| crystal | space group | functional | volume per atom [Å³ per atom] |
|---|---|---|---|
| trigonal BaZrSb2O8 | P-3m1, no. 164 | hybrid DFT (HSE06) | 18.1 |